r2SCAN+rVV10 on rescaled PBEsol geometries run on Ni (Fm-3m), cadmium impurity atom on the (111) facet, unreconstructed, with the B step (close-packed, with a triangular microfacet), on the vicinal (332) surface with terraces 11.3 Å wide, one Cd per 7.3 Å of step, with Cd in place of a top-layer Ni atom in the terrace's middle finished: magnetic moment of Cd = 0.0 μB